First-principles data

amorphous SiO2 with 4.1 OH per nm², reaction O-H* + Hf(OiPr)4 → O-Hf(OiPr)3* + iPrOH (Hf(OiPr)4 = tetraisopropoxohafnium) at a full inhibitor layer of acetic acid (bound by AcOH + OH* → C2H3O2* + H2O; 3.4 per nm²), less one molecule per cell,, 1.45 nm² cell, gas at 10 Pa / transition-state theory on HSE06-D3(BJ)//r²SCAN+rVV10 (remark: not checked against measurements; an unconfirmed saddle; one patch of a glass that a learned potential made; the separated products may be too high; the slab has a lower form; with estimated vibrations) / log10(net TOF / s⁻¹) at 150 °C, without competing reactions: 4.1 / log10(net TOF / s⁻¹) at 250 °C, without competing reactions: 4.0 / log10(net TOF / s⁻¹) at 350 °C, without competing reactions: 3.4